Crystal & Symmetry & Method & Average distance from Ru to its 12 nearest neighbors [angstrom] & Average distance from Co to its 12 nearest neighbors [angstrom] \\
\hline
Zr3WCoRuSi3 & Pm & DFT (PBE) & 2.824 & 2.804 \\